La2Sb (P4/nmm) by vdW-DF-cx => density of states N(E) averaged over approximately E<sub>F</sub> ± 0.2 eV 1.171 states/eV per atom
Sc3RhAl3Si2 (P-62m) by HSE06 => density of states N(E) averaged over approximately E<sub>F</sub> ± 0.2 eV 0.249 states/eV per atom
Ti-Co-Cu compound TiCo<sub>4</sub>Cu<sub>3</sub> (I4/mmm) by SOGGA => density of states N(E) averaged over approximately E<sub>F</sub> ± 0.2 eV 1.162 states/eV per atom, spin polarization near E<sub>F</sub> -60.65 %, maximum atom-resolved spin moment 1.236 μB
Nb-In compound Nb<sub>3</sub>In (Cmmm) by HSEsol+SOC => density of states N(E) averaged over approximately E<sub>F</sub> ± 0.2 eV 0.757 states/eV per atom, mean Fermi velocity ⟨v<sub>F</sub>⟩ 4.972 10⁵ m/s